First-principles data

At the r2SCAN level, Eu2Zn2SiGe in P-6m2 shows a total magnetic moment per atom of 2.34 μ_B/atom.
At the r2SCAN level, ScGaN₂ in R-3m, rhombohedral shows a mean atomic volume of 10.4 Å^3/atom.
At the mBEEF level, TiCoNi₂ in P4/mmm, tetragonal shows a mean density of states in a window of roughly ±0.2 eV centred on E_F of 0.407 states/eV per atom, an average electron speed at the Fermi level of 2.366 10⁵ m/s, a spin polarization P close to the Fermi level of -86.98 % and a largest single-site spin moment (m_max) of 0.930 μB.
According to HSE06, MnHgSSe in P3m1, trigonal (remark: not the ground state) has a largest single-site spin moment (m_max) of 4.483 μB.
At the rSCAN level, NbS in P-6m2, hexagonal ((0001)-plane biaxial strain: +1.5%) shows a mean density of states in a window of roughly ±0.2 eV centred on E_F of 0.635 states/eV per atom and an average electron speed at the Fermi level of 5.467 10⁵ m/s.
At the WC level, Li₃SbSe₄ in I4/mmm, tetragonal shows a calculated band-gap energy of 0.00 eV.
At the HSE06 level, Cu3Au-type Ni₃Sn (+2.4% strain applied along the [001] axis) (remark: doubtful: the average over energy may be far from the value at the Fermi level itself, and can even change the other way) shows a mean density of states in a window of roughly ±0.2 eV centred on E_F of 0.322 states/eV per atom.
At the r²SCAN+rVV10 level, CO₂-III shows a conduction-band effective mass of 0.71 m0.
At the MACE-MPA-0 (machine-learned potential) level, BiTaO₄ in I4₁/amd, tetragonal shows a heat of formation of -2.26 eV per atom.
At the PBEsol+DMFT level, FeNi₂Au in R-3m, rhombohedral (under biaxial strain of +1.5% in the (0001) plane, other dimensions fixed) shows a largest screened d-shell local moment in the paramagnetic phase of 2.640 μB and a maximum instantaneous local moment of a d shell of 2.828 μB.
According to HSE06, K₃NaAu₂Sb₂ in Pm, monoclinic has a conduction-band effective mass of 0.28 m0.
According to PBEsol, Mg₃MnO₄ in Pmmm, orthorhombic has a lattice parameter a of 3.000 Å, a length of lattice vector b of 4.258 Å, a unit-cell parameter c of 6.052 Å, a theoretical density of 4.121 g/cm3, an average nearest-neighbor distance ⟨d_NN⟩ of 2.107 Å and a minimum first-shell coordination distance d_min of Mn of 2.129 Å.